Simulation summary

Task: estimate the r2SCAN, against HSE06's band edges result for a substitutional silver impurity at the calcium site (AgCa) in cubic Ca4Ta6O19 (calcium tantalum oxide) (space group I23, #197).
Answer: donor ionization energy ΔED from the conduction band edge 2.91 eV, acceptor transition level relative to the valence band maximum 1.76 eV and distance of the deepest charge transition level from the closer band edge 1.76 eV

Q: What does r2SCAN+rVV10 give for monoclinic NbWSeS3 (space group Pm, #6)?
A: The exfoliation energy normalised by in-plane area is 24.72 meV Å⁻².

Task: estimate the PBEsol result for Sc4InN3 (space group P63/mmc).
Answer: bulk modulus B0 142 GPa

Q: What does r2SCANh give for Mg4TiN4 (space group Cmcm)?
A: The calculated band gap is 3.22 eV.

Q: What does r²SCAN give for B2 ScCu?
A: The E_f is -0.27 eV atom⁻¹.

Q: What does r²SCAN give for interstitial cobalt (Co(i)) in cubic YGe64 (yttrium germanide) (space group P-43m, #215) (remark: with one Ge atom pushed out of its site)?
A: The effective volume of one added cobalt atom is 4.7 Å3.

Task: estimate the r²SCAN result for the (10-11) surface of InMo6S8 (space group R-3).
Answer: surface energy per unit area 0.41 J m⁻²

Task: estimate the r²SCAN result for monoclinic Zr5BN4 (space group C2/m, #12).
Answer: G-modulus 164 GPa and tensile modulus 400 GPa

Task: estimate the r²SCAN result for monoclinic Mg2Ge2As3P (space group C2, #5).
Answer: mass per unit volume 3.89 g/cc, energy relative to the most stable decomposition products 12 meV atom⁻¹ and cohesive energy per atom 3.26 eV atom⁻¹

Q: What does r²SCAN give for a neutral strontium monovacancy (VSr) in tetragonal SrPdGe3 (strontium palladium germanide) (space group I4mm, #107)?
A: The net magnetic moment of the vacancy supercell relative to the pristine supercell is 0.00 Bohr magnetons.

Q: What does r²SCAN give for a (101)-oriented surface of tetragonal Y4Ga2O (yttrium gallium oxide) (space group I4/mmm, #139)?
A: The surface energy per unit area is 1.11 J m⁻².

Task: estimate the r²SCAN result for Cu2Sb-type MnAlGe(001) (space group P4/nmm, #129).
Answer: DFT-r2SCAN adsorption energy of atomic hydrogen -0.264 eV, ΔE_CO* (r2SCAN) -0.81 eV and ΔE(H*) − ΔE(CO*) computed with r2SCAN 0.55 eV

Task: estimate the r²SCAN result for orthorhombic La2ZnO4 (lanthanum zinc oxide) (space group Cmce, #64).
Answer: high-frequency dielectric constant ε∞ (r2SCAN) 4.70

Q: What does r²SCAN give for orthorhombic intermetallic Mg32WPt16Sn15 (space group Fmm2, #42)?
A: The total magnetic moment per atom is 0.06 μB/atom.

Task: estimate the r²SCAN result for tetragonal Fe5Al4Si (iron aluminum silicide) (space group P4/mmm, #123).
Answer: total magnetic moment per atom 0.27 μB/atom

Task: estimate the r²SCAN result for monoclinic CuSn2As3 (copper tin arsenide) (space group Cc, #9).
Answer: atomic volume 25.6 A^3/atom